CuC5N2H5I (space group P-1) by r²SCAN+rVV10 -> electron effective mass me* at 18° to [101] 1.3 mₑ, electron effective mass me* at 30° to [10−1] 5.6 mₑ, me* at 6° from the (010) plane normal 22 mₑ